First-principles data

Q: What does PET-OMAD-S (machine-learned potential) give for Sn2GeSi5 (space group Cmm2)?
A: The lowest q = 0 optical phonon frequency ν_opt (minus sign if imaginary) is 54.40 cm^-1.

Q: What does HSE06 give for Al2In3P4Sb (space group Imm2)?
A: The lowest q = 0 optical phonon frequency ν_opt (minus sign if imaginary) is 47.33 cm^-1.

Q: What does vdW-DF3-opt2 give for SrMg6In2 (space group P4/mmm)?
A: The lowest q = 0 optical phonon frequency ν_opt (minus sign if imaginary) is 59.50 cm^-1.

Q: What does r²SCAN give for Sc4NbTe4 (space group C2/m)?
A: The lowest q = 0 optical phonon frequency ν_opt (minus sign if imaginary) is 58.83 cm^-1.

Q: What does PBEsol give for lonsdaleite Si (+2% biaxial strain in the (11-20) plane)?
A: The lowest q = 0 optical phonon frequency ν_opt (minus sign if imaginary) is 101.5 cm^-1.

Task: estimate the PBEsol result for CuNiLaCa (space group Amm2) (-1.5% uniaxial strain along [001]).
Answer: lowest q = 0 optical phonon frequency ν_opt (minus sign if imaginary) 85.43 cm^-1

Q: What does PET-OMat-S (machine-learned potential) give for Al6GaN3As4 (space group C2/m)?
A: The lowest q = 0 optical phonon frequency ν_opt (minus sign if imaginary) is 47.61 cm^-1.

Q: What does PET-MAD-S 1.6 (machine-learned potential) give for K3Rb5S4 (space group Pm)?
A: The lowest q = 0 optical phonon frequency ν_opt (minus sign if imaginary) is 38.45 cm^-1.

Task: estimate the HSE06 result for Pt5Mg (space group Cmmm).
Answer: lowest q = 0 optical phonon frequency ν_opt (minus sign if imaginary) 93.32 cm^-1

Task: estimate the optB88-vdW result for SnHf2S6 (space group P-3m1) (at 1.5 GPa).
Answer: lowest q = 0 optical phonon frequency ν_opt (minus sign if imaginary) 14.77 cm^-1

Task: estimate the r²SCAN result for NbMg4O5 (space group I4/m).
Answer: lowest q = 0 optical phonon frequency ν_opt (minus sign if imaginary) 201.4 cm^-1

Task: estimate the r²SCAN+D3(BJ) result for C2HgN2 (space group I-42d) (at 1 GPa).
Answer: lowest q = 0 optical phonon frequency ν_opt (minus sign if imaginary) 40.73 cm^-1